Calculated properties

Task: estimate the DFT-HSE06 result for HgAlInSe4 in I-4 (remark: doubtful: it includes the strain energy of another functional's geometry).
Answer: energy of mixing from HgIn2Se4 and HgAl2Se4 in the I-4 structure -2.867 meV/atom